First-principles data

CsLuO2 [No. 166] was studied in DFT (r2SCAN), where its V/N equals 17.8 Å³ per atom. La3SbTe3 [R3c] was studied in r²SCAN+rVV10, where its theoretical density equals 6.78 g/cm^3, its decomposition energy (negative if stable) equals -18 meV atom⁻¹ and its cohesive energy E_c equals 5.09 eV per atom.